Crystal & Case & Method & Remark & O 1s binding energy shift without final-state effects, relative to the O average in the defect-free film [eV] & Change in the atom's initial-state O 1s binding energy on introducing the defect [eV] \\
\hline
InGaZnO$_{4}$ (amorphous, low density, 5.24 g/cm³) & O atom (bonded to 1 In, 1 Ga and 1 Zn; 3.71 Å from the defect) at an O vacancy holding one H (charge +1; as H on metal; the missing O was bonded to 1 In, 1 Ga and 1 Zn; nearest metals In at 2.1 Å, Zn at 2.4 Å, Ga at 3.3 Å, In at 3.5 Å and Zn at 3.7 Å) & r2SCAN & not checked against measurements; a learned potential made the glass; includes a lasting rearrangement of the glass; without the cell's charged background, about 0.2 eV higher per unit of positive charge; with the core hole its sign may differ & 0.08 & 0.02 \\